DFT results

1. β-trisilicon tetranitride (space group P6$_{3}$/m, No. 176), nearest-neighbor C$_\text{N}$–P$_\text{Si}$ pair, charge +1, spin 1/2, on the N site with 3 Si at a mean 1.73 Å, about Cs symmetry, nucleus: N with 3 Si at 1.73 Å, 2.88 Å from the atom with the most spin, mean of 2 alike: r²SCAN on HSE06 geometries C$_{Q}$(¹⁴N) -2.18 MHz, spin-up minus spin-down electron count in the atom's Voronoi cell 0.012 electrons
2. alpha-gallium mononitride, Ti$_\text{i}$ center, charge +2, spin 1, about C3v symmetry, nucleus: N with 4 Ga at 1.98 to 2.02 Å and 1 Ti at 2.34 Å, 2.34 Å from the atom with the most spin, mean of 3 alike: r²SCAN on HSE06 geometries C$_{Q}$(¹⁴N) 0.62 MHz, spin-up minus spin-down electron count in the atom's Voronoi cell 0.048 electrons
3. wurtzite aluminium nitride (space group P6$_{3}$mc, No. 186), Si$_\text{N}$ center, charge +2, spin 3/2, about C3v symmetry, nucleus: N with 4 Al at 1.84 to 1.90 Å, 3.39 Å from the atom with the most spin, mean of 3 alike: r²SCAN on HSE06 geometries C$_{Q}$(¹⁴N) 0.19 MHz, spin-up minus spin-down electron count in the atom's Voronoi cell 0.044 electrons
4. sinoite (disilicon dinitride oxide), Fe$_\text{Si}$ center, charge -1, spin 5/2, about C1 symmetry, nucleus: N with 2 Si at 1.67 to 1.68 Å and 1 Fe at 1.89 Å, 1.89 Å from the atom with the most spin: PBEsol on HSE06 geometries (remark: the sign means little, as η is near 1) C$_{Q}$(¹⁴N) -0.93 MHz